Calculated properties

Formula & System & Functional & Remark & Result \\
\hline
intermediate minimum along the reaction coordinate for Hf–O scission by H$_3$PO$_4$ in the water-solvated HfO$_2$ model cluster Hf(OH)$_3$-OHf(OH)$_3$ & 3 further explicit waters, etchant at 1 mol/L, a path on which the metal first binds the new group; at this point: with the bond whole and a new group other than water on the metal & B3LYP-D4/C-PCM & - & Hf–O(leaving group) distance 2.160 Å \\
third transition state in the aqueous cleavage of the Hf-O bond of Hf(OH)3-OZr(OH)3 (a cluster model of doped or mixed HfO2) by H3PO4 & 3 further explicit waters, etchant at 1 mol/L, a path on which the metal first binds the new group; at this point: Hf-O forms & B3LYP-D4/C-PCM & - & Hf–O(leaving group) distance 2.151 Å; unsigned wavenumber of the imaginary mode 85 cm-1; length of the forming Hf–O bond 2.960 Å; angle between the incoming and leaving groups at the reaction center 76 ° \\
gas-phase reaction HfI4 + Si(OCH3)(OSiH3)3 → Hf(OSi(OSiH3)3)I3 + CH3I & second reactant: a molecular model of a methoxy group; surface modeled: silica & ωB97X-D3(BJ) & - & Hf-O distance (new bond, first product) 1.90 Å; Mayer's bond order for the new hafnium-oxygen bond in the first-listed product 1.13; q$_{Hirshfeld}$(Hf) in product 1 0.54 e; length of the newly formed C–I bond in the second product 2.12 Å; Mayer bond order of the second product's new carbon–iodine bond 1.05; Hirshfeld (stockholder) charge on the second product's C atom -0.12 e \\
second transition state in the aqueous cleavage of the Hf-O bond of Hf(OH)3-OAl(OH)2(H2O) (a cluster model of doped or mixed HfO2) by H3PO4 & 3 further explicit waters, etchant at 1 mol/L, a path on which the metal first binds the new group; at this point: H transfer & B3LYP-D4/C-PCM & - & Hf–O(leaving group) distance 2.142 Å; unsigned wavenumber of the imaginary mode 38 cm-1 \\
the second transition state in the aqueous cleavage of the Hf-O bond of Hf(OH)3-OZr(OH)3 (a cluster model of doped or mixed HfO2) by F⁻ & 3 further explicit waters, etchant at 1 mol/L, a path on which the metal first binds the new group; at this point: 2 H transfers & B3LYP-D4/C-PCM & - & Hf–O(leaving group) distance 2.081 Å; unsigned wavenumber of the imaginary mode 626 cm-1 \\
gas-phase reaction Hf(CH3)2Cp2 + Si(OH)(OSiH3)3 → Hf(OSi(OSiH3)3)(CH3)Cp2 + CH4 & second reactant: a molecular model of a lone silanol; surface modeled: silica & ωB97X-D3(BJ) & - & Hf-O distance (new bond, first product) 1.99 Å; Mayer's bond order for the new hafnium-oxygen bond in the first-listed product 0.85; q$_{Hirshfeld}$(Hf) in product 1 0.59 e; length of the newly formed H–C bond in the second product 1.10 Å; Mayer bond order of the second product's new hydrogen–carbon bond 1.00 \\
reactant complex of the gas-phase reaction Hf(N(CH3)2)3Cp + HOSiH2OSiH2OH → Hf(OSiH2OSiH2OH)(N(CH3)2)3 + CpH & singlet; path: proton relay through the neighboring OH; second reactant: a molecular model of a pair of neighbouring silanols; surface modeled: silica & ωB97X-D3(BJ) & - & Hf–O distance (bond formed in the reaction) 2.25 Å; hafnium-oxygen bond order from Mayer analysis for the bond that the reaction forms 0.36; H–C distance (bond formed in the reaction) 4.53 Å; hydrogen-carbon bond order from Mayer analysis for the bond that the reaction forms 0.00; H–O distance (bond formed in the reaction) 1.92 Å; hydrogen-oxygen bond order from Mayer analysis for the bond that the reaction forms 0.09 \\
product complex of the gas-phase reaction Hf(CH3O)(MeCp)2(CH3) + C6H5OH → Hf(OC6H5)(MeCp)2(CH3) + CH3OH & singlet; second reactant: a molecular model of a phenolic hydroxyl; surface modeled: an oxidised carbon mask, or a resist & ωB97X-D3(BJ) & - & length of the Hf–O bond that is cleaved in the reaction 4.19 Å; Mayer bond order of the Hf–O bond broken in the reaction 0.02; length of the H–O bond that is cleaved in the reaction 1.88 Å; Mayer bond order of the H–O bond broken in the reaction 0.04; Hf–O distance (bond formed in the reaction) 2.03 Å; hafnium-oxygen bond order from Mayer analysis for the bond that the reaction forms 0.77 \\
second transition state in the aqueous cleavage of the Hf-O bond of Hf(OH)3-OAl(OH)2(H2O) (a cluster model of doped or mixed HfO2) by HCl & 3 further explicit waters, etchant at 1 mol/L, its parts already together, a path on which the metal first binds the new group; at this point: Hf-O breaks & B3LYP-D4/C-PCM & - & Hf–O(leaving group) distance 2.967 Å; unsigned wavenumber of the imaginary mode 101 cm-1 \\
transition state of the gas-phase reaction Hf(CH3O)3Cp + Si(NH2)4 → Hf(CH3O)2(NH2)Cp + Si(NH2)3(OCH3) & singlet path, step 1 of 2; second reactant: a molecular model of an amino group; surface modeled: silicon nitride & ωB97X-D3(BJ) & another of the model's groups binds in the highest saddle, which may lie too low & length of the Hf–O bond that is cleaved in the reaction 2.21 Å; Mayer bond order of the Hf–O bond broken in the reaction 0.50; length of the Si–N bond that is cleaved in the reaction 1.80 Å; Mayer bond order of the Si–N bond broken in the reaction 0.97; Hf–N distance (bond formed in the reaction) 2.38 Å; hafnium-nitrogen bond order from Mayer analysis for the bond that the reaction forms 0.45 \\
gas-phase reaction Hf(CH3O)3Cp + SiF(OH)(OSiH3)2 → Hf(OSiF(OSiH3)2)(CH3O)2Cp + CH3OH & second reactant: a molecular model of a silanol beside a fluoride; surface modeled: silica & ωB97X-D3(BJ) & - & first reactant's reacting Hf–O bond length 1.94 Å; Hf–O Mayer bond order in the first reactant (reacting bond) 1.02; Hirshfeld atomic charge on hafnium in reactant 1 0.73 e; H–O interatomic distance for the bond undergoing reaction in the second reactant 0.96 Å; Mayer bond order of the reacting H-O bond in the second reactant 0.93 \\
gaseous Hf(OMe)3⁺ & singlet, cation of: trimethoxohafnium & ωB97X-D3(BJ) & - & Hf–O interatomic distance (central atom to ligand) 1.875 Å; θ(O–Hf–O) 113 ° \\
the first transition state in the aqueous cleavage of the Hf-O bond of Hf(OH)3-OHf(OH)3 (a cluster model of HfO2) by HBr & 3 further explicit waters, etchant at 1 mol/L, its parts already together, a path on which the metal first binds the new group; at this point: Hf-Br forms & B3LYP-D4/C-PCM & - & Hf–O(leaving group) distance 2.118 Å; unsigned wavenumber of the imaginary mode 39 cm-1; length of the forming Hf–Br bond 3.759 Å; angle between the incoming and leaving groups at the reaction center 57 ° \\
Hf(CH$_3$O)$_4$ + Si$_2$H$_6$ → HfH(CH$_3$O)$_3$ + CH$_3$OSiH$_2$SiH$_3$ (gas-phase ligand exchange) & - & ωB97X-D3(BJ) & - & first reactant's reacting Hf–O bond length 1.93 Å; Hf–O Mayer bond order in the first reactant (reacting bond) 0.98; Hirshfeld atomic charge on hafnium in reactant 1 0.88 e; Si–H interatomic distance for the bond undergoing reaction in the second reactant 1.49 Å; Mayer bond order of the reacting Si-H bond in the second reactant 0.95; Hirshfeld charge of the reacting Si atom in the second reactant 0.2 e \\
intermediate in the aqueous cleavage of the Hf-O bond of Hf(OH)3-OAl(OH)2(H2O) (a cluster model of doped or mixed HfO2) by HF & 3 further explicit waters, etchant at 1 mol/L, a path on which the metal first binds the new group; at this point: with the bond whole and a new group other than water on the metal & B3LYP-D4/C-PCM & - & Hf–O(leaving group) distance 2.215 Å; internuclear separation R(Hf–F) of the new bond 1.989 Å; ∠(new ligand–central atom–leaving group) 90 ° \\
gas-phase reaction Hf(CH3O)(MeCp)2(CH3) + Si(OH)(NH2)3 → Hf(OSi(NH2)3)(CH3O)(MeCp)2 + CH4 & second reactant: a molecular model of a silanol on nitride; surface modeled: silicon nitride & ωB97X-D3(BJ) & - & Hf-O distance (new bond, first product) 1.98 Å; Mayer's bond order for the new hafnium-oxygen bond in the first-listed product 0.93; q$_{Hirshfeld}$(Hf) in product 1 0.63 e; length of the newly formed H–C bond in the second product 1.10 Å; Mayer bond order of the second product's new hydrogen–carbon bond 1.00 \\